Calculated properties

Calculations on monoclinic AgAu₂Sn₆ (space group No. 12) with r²SCAN yield a n(Sn 5p) per atom summed over filled states of 2.6 and an occupied Sn 5p band center relative to the Fermi level of -3.27 eV.